DFT results

DFT-LDA gives Cu2ZnPbS4 (space group I-42m) (remark: doubtful: it includes the strain energy of another functional's geometry) an E_form of -0.4 eV/atom.